First-principles data

When alpha-Sr2VO4 in I4/mmm is calculated with rMS-RPBEl, the magnetization M is 0.1 μ_B/atom.
We ran r2SCAN on Ni3V2O8 in Cmce and found that its magnetization M is 0.5 μ_B/atom.
As measured, unstrained FePd3 (Cu3Au type, Pm-3m) has a saturation moment per atom of 1.1 μB (polycrystal, atomically ordered, extrapolated to 0 K, magnetisation). We ran LDA on L12 FePd₃ in Pm3̄m, No. 221 (+1.5% biaxial strain in the (110) plane) and found that its magnetization M is 1.0 μ_B/atom.
We ran DD-r2SCANH on MnGa2S4 in I-4 (+1.5% biaxial strain in the (001) plane) and found that its magnetization M is 0.7 μ_B/atom.